Computed values

r2SCAN+rVV10 with HSE06 band edges run on vertical HfS2/MoSe2 heterostructure of monolayers (remark: this method failed a lab check: barrier for holes) finished: hole barrier from the lower sheet into the upper = 1.23 eV
r2SCAN+rVV10 with HSE06 band edges run on TiSi2 (001) (Fddd)/BaSnO3 (110) Schottky contact, coincidence cell 2 (remark: this method failed a lab check: a barrier's change between two metals on one substrate) finished: electron barrier = -0.350 eV, hole barrier = 2.93 eV
r2SCAN+rVV10 run on film of ZrSiO4 (110) on RbHoSe2 (10-14) finished: work of separation = 0.547 J/m², shortest distance across = 2.39 Å, interface dipole = 0.524 eV
r2SCAN+rVV10 run on film of ilmenite-type CaSnO3 (01-12) on hexagonal GaN (10-10) finished: work of separation = 1.29 J/m², shortest distance across = 1.92 Å
r2SCAN+rVV10 with HSE06 band edges run on I-42d CuAlS2(110) on P3121 Te(10-10) finished: valence offset (film less substrate) = -0.704 eV, conduction offset (film less substrate) = 2.02 eV
r2SCAN+rVV10 with HSE06 band edges run on NaF (100) on AgYTe2 (100), coincidence cell 2 finished: valence offset (film less substrate) = -2.86 eV, conduction offset (film less substrate) = 4.54 eV
r2SCAN+rVV10 with HSE06 band edges run on Im-3m W(110) on F-43m AlSb(110) (remark: this method failed a lab check: a barrier's change between two metals on one substrate) finished: electron barrier = 0.596 eV, hole barrier = 0.959 eV
r²SCAN run on Sc3Bi in Pm-3m, cubic, partner: MgO(001) finished: work of adhesion to MgO(001) by r2SCAN = 0.84 J/m²